An iodine atom occupying a sulfur lattice site (I(S)) in 3R-moly disulfide [R3m, No. 160] (on the 3a site with 3 Mo neighbours at a mean 2.40 Å) was studied in hybrid DFT (HSE06), where its distance from the I atom to its nearest neighbour, Mo (charge 0) equals 2.72 Å, its displacement of the I atom from the lattice site (charge 0) equals 0.47 Å, its distance from the I atom to its nearest neighbour, Mo (charge -1) equals 2.82 Å and its displacement of the I atom from the lattice site (charge -1) equals 0.51 Å.